1. Ba2SrCaTe4 (P2/m), Bi substituting for Te (next to 3 Ba, 2 Ca and 1 Sr), 1 in 16: AM05 (remark: doubtful: it includes the strain energy of another functional's geometry) energy of substitution 2.7 eV
2. HfZr5In6 (Immm), Ta substituting for Zr (site 3 of 3), 1 in 15: r2SCAN energy of substitution 1.2 eV
3. HfNb4MoN6 (No. 146), substitutional W on the Hf site, 1 in 4: PBEsol energy of substitution 3.4 eV
4. ordered CdS0.25Se0.5Te0.25 (No. 28), substitutional Bi on the Cd site (next to 1 S, 1 Se and 2 Te), 1 in 16: BLYP (remark: doubtful: it includes the strain energy of another functional's geometry) energy of substitution 2.0 eV